r²SCAN+rVV10//rev-vdW-DF2 run on reaction Si2* → 2 Si* on Co/Si-terminated CoSi(100) (remark: the same calculation in rev-vdW-DF2 missed its lab check; the saddle has no imaginary mode on a rigid slab; the slab's lower magnetic state isn't used) finished: activation barrier from the adsorbed reactant = 0.35 eV
DFT (PBEsol) run on Ru_2 supported on Si(100)(2×1)-Cl, two Cl per dimer (one on each dimer atom), best structure found, including reacted configurations (remark: the same calculation in r2SCAN+rVV10 missed its lab check; may include a change of the surface itself; an atom lies within the surface; it reacts with the surface, and a lower structure may well be missing) finished: energy per atom relative to the bulk metal = 1.60 eV, binding energy per atom against free atoms (positive if bound) = 6.17 eV
harmonic transition-state theory on RPBE//rev-vdW-DF2 run on reaction Al(N(CH3)2)(acac)* → Al(acac)* + N(CH3)2* on Al-terminated RuAl(100), acac: acetylacetonate finished: log10 of the forward rate constant in s⁻¹ (200 °C) = 0.2, log10 of the forward rate constant in s⁻¹ (300 °C) = 2.6, log10 of the forward rate constant in s⁻¹ (400 °C) = 4.3, log10 of the backward rate constant in s⁻¹ (300 °C, per site at unit coverages) = 8.8
DFT (r2SCAN) run on amorphous ternary oxide containing indium and zinc in a mole ratio of 1 to 3, O atom (bonded to 2 In and 2 Zn; 3.39 Å from the defect) at an O vacancy holding one H (charge -1; as H on metal; the missing O was bonded to 1 In and 3 Zn; nearest metals Zn at 1.5 Å, Zn at 2.0 Å, Zn at 2.1 Å, In at 2.1 Å and In at 3.5 Å) (remark: such values missed their lab check; a learned potential made the glass; it may ionize in a larger cell; metals trap two of the electrons, and in HSE06 such forms are almost never as stable as charge +1) finished: quadrupole coupling C_Q of ¹⁷O = -2.22 MHz, field-gradient asymmetry η = 0.82
CCSD(T)//PBE0-D3(BJ) run on the gas-phase reaction Al(N(CH3)2)I2 → AlHI2 + CH3NCH2 (remark: not checked against measurements) finished: reaction enthalpy at 298 K = 186.1 kJ/mol
r²SCAN+rVV10 run on Mo lattice-matched in-plane to an Nb(100) substrate, 2 ML coverage finished: work function = 3.88 eV, shortest distance from the first layer to substrate Nb = 2.86 Å, Bader charge per atom of the first layer = -0.22 e, magnitude of the top layer's Hirshfeld spin moment per atom = 1.03 μB, top layer's d-band centre relative to the Fermi level = -0.06 eV
B2GP-PLYP-D3(BJ)//ωB97X-D3(BJ) run on PH2PH + H⁺ + 2e⁻ channel in the electron ionization of gas-phase P2H4, parent molecule: diphosphane (remark: not checked against measurements) finished: thermochemical threshold energy at 0 K = 16.81 eV
HSE06 (partly with r²SCAN force constants) + T-matrix and Boltzmann transport run on ZnInGaO4 [R3m], Ge on In's site, ordered model, charge +1, no free-carrier scattering, 1e20 defects/cm³, averaged over directions (remark: the same calculation in r2SCAN missed its lab check on dopants that give free carriers; the defect's scattering is probably a little low; the real, disordered material conducts heat much less well) finished: lattice thermal conductivity at 300 K (with only the defect's force-constant change) = 24.0 W/(m K)
scalar-relativistic ωB97M-V run on an isolated pair of neutral W and Au atoms, lowest electronic state found, relative to the separate atoms (remark: not checked against measurements) finished: interaction energy (1 Å apart) = 311.8 eV
PBEsol on HSE06 geometries run on monoclinic HfO2, N_i–H_i, charge +1, spin 1/2, about C1 symmetry, nucleus: H with 1 N at 1.05 Å and 1 Hf at 2.48 Å, part of the defect, 1.05 Å from the atom with the most spin (remark: this charge is never the stable one) finished: isotropic ¹H hyperfine coupling a = -32.8 MHz, axial ¹H hyperfine coupling b (A∥ = a + 2b) = 21.3 MHz, net spin on the atom (in its Voronoi cell) = 0.036 electrons
LAK on r²SCAN geometries run on antimony-doped R3m InGaZnO4 with a dopant concentration of 3.1×10²¹ cm⁻³ (25% of the gallium sites), Ga/Zn layer-ordered crystal, periodic neutral dopants, pristine r2SCAN cell, no SOC (remark: not checked against measurements; one dopant per cell can't show mixed charge states) finished: number of free carriers per dopant in the host's bands = 0.00
r²SCAN+rVV10 run on wurtzite Zn0.67Mg0.33O doped with Y (8.33% of cation sites), charge-compensated by cation vacancies (4.17% of cation sites), zero pressure, one Zn26Mg16Y4O48 SQS, single-domain state (remark: not checked against measurements) finished: piezoelectric constant e33 = 1.62 C/m², piezoelectric constant e31 = -0.78 C/m², piezoelectric constant e15 = -0.56 C/m², piezoelectric constant e31,f of a clamped film = -1.79 C/m²
r²SCAN+rVV10 run on hydroxylated wurtzite ZnO(0001) (5.6 bridging OH/nm²), surface O atom (bonded to H and Zn, and to Ga of the adsorbate; 0.5 Å above the adsorbate-free surface's top heavy atom) beside the adsorbed product of the step O-GaEt2* + H2O → O-GaEt(OH)* + C2H6 (earlier: GaEt3 binds at O-H and loses Et as C2H6), adsorbate coverage of 0.92 per nm² (remark: the slab has an unscreened polarization field; the product may have lower forms) finished: bond length O-H = 0.97 Å, bond length O-Zn = 2.01 Å, bond length O-Ga (to the adsorbate) = 1.95 Å
LAK on r²SCAN geometries run on amorphous indium gallium zinc oxide with an atomic ratio of In:Ga:Zn = 1:3:6, Ga atom (neighbours O at 1.80, 1.83, 1.88 and 1.90 Å; nearest metal Zn at 3.11 Å; 4.53 Å from the defect) at an O vacancy (charge +1; the missing O was bonded to 1 Ga and 3 Zn; nearest metals Zn at 1.7 Å, Zn at 2.0 Å, Zn at 2.6 Å, Ga at 2.7 Å and Ga at 3.4 Å) (remark: not checked against measurements; a learned potential made the glass; the isotropic part lacks core polarization; this form is never the stable one in HSE06) finished: isotropic ⁶⁹Ga hyperfine coupling = 32.0 MHz, principal ⁶⁹Ga hyperfine value (smallest in size) = 29.6 MHz, principal ⁶⁹Ga hyperfine value (middle in size) = 29.8 MHz, principal ⁶⁹Ga hyperfine value (largest in size) = 36.5 MHz
ωB97M-V//r²SCAN+rVV10 run on CO2/monoclinic ZrO2(-111) adsorption system, bare surface, non-dissociative adsorption, θ = 0.75 nm⁻² finished: adsorption energy (negative if bound) = -1.47 eV
r²SCAN+rVV10 run on lutetium and tantalum co-doped ZrO2, monoclinic P21/c polymorph, 3.12% and 3.12% of cation sites respectively, no applied stress, one SQS realization with cell contents Zr30LuTaO64 finished: effective coordination number of O = 3.4, mean bond length of O = 2.140 Å
r²SCAN+rVV10//rev-vdW-DF2 run on SiBrI/TaSi2(10-12) (Si-terminated) (remark: the same calculation in rev-vdW-DF2 missed its lab check; some starts fell apart, so it may be short-lived) finished: formation energy (against HBr(g), SiH4(g), HI(g) and H2(g)) = -2.35 eV
HSE06 on r²SCAN geometries run on amorphous In2O3, In atom (bonded to 5 O at 2.10 to 2.20 Å), defect-free, quenched sample 4 (remark: such values missed their lab check, which had only other elements; a learned potential made the glass) finished: quadrupole coupling C_Q of ¹¹⁵In = -159 MHz
DFT (r2SCAN) run on N_O defect in a Mo(110)/m-HfO2(010)/Mo(110) MIM structure with 5.6 additional O atoms per nm², 1.7 Å from the outermost atomic plane of the electrode at interface 1, coordinated by 2 Hf and 1 Mo, 9.4×10¹³ cm⁻² (remark: one site in one model) finished: number of Bader electrons that the electrode gains from the defect = -0.29, length of the N atom's shortest bond, to Mo = 1.9 Å, Bader charge of the N atom = -1.52 e
ωB97M-V/SMD//B3LYP-D4 with no outer waters run on [WO(C2H2O3)(OH)2(H2O)] in aqueous solution, distorted octahedral, singlet, ligand bound by 1 alcohol O and 1 carboxyl O; ligand, in any protonation state: glycolate finished: HOMO energy = -10.398 eV, LUMO energy (may be a diffuse state) = -0.041 eV, continuum solvation energy = -154.3 kJ/mol, dipole moment = 12.67 D
harmonic transition-state theory on r²SCAN+rVV10//rev-vdW-DF2 run on reaction Ru(acac)3* → Ru(CH3C(O)CHC(CH2)O)(acac)2* + H* on Ru(0001) precovered with 5.0 O per nm², 1.59 nm² cell, acac: acetylacetonate (remark: the same calculation in rev-vdW-DF2 missed its lab check on clean surfaces' barriers; may be too fast, as any rise to the separated fragments isn't counted) finished: log10 of the forward rate constant in s⁻¹ (200 °C) = 11.9, log10 of the forward rate constant in s⁻¹ (300 °C) = 12.0, log10 of the forward rate constant in s⁻¹ (400 °C) = 12.1
DFT (r2SCAN) run on HfO2, polar orthorhombic Pca21 structure, O sublattice 6.25% vacant with no charge compensation, no applied stress or strain, modeled with a Hf32O60 cell (remark: not checked against measurements) finished: lattice constant a = 5.248 Å, lattice constant b = 5.023 Å, lattice constant c = 5.021 Å
transition-state theory on r²SCAN+rVV10 run on Cu(111) (clean surface), reaction [C4H9S]* + HfCp(NMe2)3 → NMe2* + [C4H9S]Hf(C5H5)(NMe2)2 (HfCp(NMe2)3 = (cyclopentadienyl)tris(dimethylamido)hafnium) at a full inhibitor layer of butanethiol (bound by BuSH → C4H9S* + ½ H2; 6.1 per nm²), less one molecule per cell,, 1.48 nm² supercell, gas pressure 10 Pa (remark: not checked against measurements; a surface atom is drawn up, over an unknown barrier; an inhibitor lifts off the surface, over an unknown barrier; from a constrained structure, not a true saddle; the final products' energy is unknown; with estimated vibrations) finished: log10 of the net rate per site in s⁻¹, ignoring competing reactions (150 °C) = -35.7, log10 of the net rate per site in s⁻¹, ignoring competing reactions (250 °C) = -29.4, log10 of the net rate per site in s⁻¹, ignoring competing reactions (350 °C) = -25.1
PBE0-D3(BJ) run on gaseous SnI2 finished: Sn-I distance (centre to ligand) = 2.729 Å, intrinsic atomic orbital charge on the central Sn = 0.46 e, Bader charge on the central Sn = 0.91 e
DD-PBE0 run on one added water molecule (whole or as two hydroxyls) in amorphous In-Zn oxide (In:Zn = 1:1), at a site beside a void where it rests at charge 0 as two hydroxyls, with O bonded to Zn at 1.99 Å, Zn at 2.10 Å, In at 2.30 Å, and O bonded to In at 2.15 Å, In at 2.23 Å (remark: a learned potential made the glass; not checked against measurements, and a related check on crystals missed; one site in one model) finished: energy as two hydroxyls less that as the whole molecule = -0.46 eV
DFT (r2SCAN) run on amorphous ternary oxide containing gallium and zinc in a mole ratio of 2 to 1, Ga atom (bonded to 4 O; 2.99 Å from the defect) at an O vacancy holding two H (charge 0; as two H on metals; the missing O was bonded to 3 Ga; nearest metals Ga at 1.6 Å, Ga at 2.2 Å, Ga at 3.1 Å, Zn at 3.2 Å and Ga at 3.3 Å) (remark: not checked against measurements; a learned potential made the glass; with the core hole its sign may differ) finished: initial-state Ga 1s binding-energy shift (relative to its element's mean in the defect-free film) = 0.15 eV, initial-state Ga 1s binding-energy shift (relative to the same atom without the defect) = 0.35 eV
r²SCAN+rVV10 run on a-SiO2 slab with 4.1 surface OH per nm², reaction O-H* + BuCN → O-(BuCN·H)* (BuCN = pentanenitrile), lateral cell area: 1.45 nm² (remark: one patch of a glass that a learned potential made; the slab has a lower form) finished: Bader charge of the reacting C atom at the transition state = 1.07 e, Bader charge of the reacting N atom at the transition state = -1.41 e
PBE0-D3(BJ) run on the gas-phase reaction P(NCO)3 → P(NCO)2 + NCO finished: P-N distance to the leaving ligand in the reactant = 1.691 Å, total Wiberg-Mayer bond order to the leaving ligand = 0.84, relaxed force constant of the bond that breaks = 330 N/m, Bader charge on the leaving ligand in the reactant = -0.74 e, electronic dissociation energy to unrelaxed fragments = 372 kJ/mol
scalar-relativistic LDA run on an isolated pair of neutral Be and Al atoms, lowest electronic state found, spin-unrestricted (remark: unlike r2SCAN's) finished: net number of unpaired spins (0.7 Å apart) = 1, net number of unpaired spins (0.8 Å apart) = 1, net number of unpaired spins (0.9 Å apart) = 1, net number of unpaired spins (1 Å apart) = 1
HSE06 on r²SCAN geometries run on amorphous In-Ga-Zn oxide (In:Ga:Zn = 2:1:2), O atom (bonded to 1 In and 2 Zn; to 2 In and 1 Zn without the defect; 3.01 Å from the defect) at an O vacancy (charge +2; the missing O was bonded to 1 Ga and 3 Zn; nearest metals Ga at 2.1 Å, Zn at 2.2 Å, Zn at 2.3 Å, Zn at 2.7 Å and Zn at 3.2 Å) (remark: such values missed their lab check; a learned potential made the glass; includes a lasting rearrangement of the glass) finished: quadrupole coupling C_Q of ¹⁷O = 2.57 MHz
DFT (r2SCAN) run on Al [Fm-3m, cubic], unsupported (111) film with a thickness of 2.3 nm, made, 10-layer slab (remark: this method missed its lab check on elements' work functions) finished: work function = 4.05 eV
r²SCAN+rVV10 run on wurtzite GaN doped with 33.3% Lu on the cation sites, (0001) film, -3% biaxial strain, one Ga32Lu16N48 SQS finished: density = 7.918 g/cm³, effective polar phonon frequency (perpendicular to c) = 534 cm-1, effective polar phonon frequency (along c) = 489 cm-1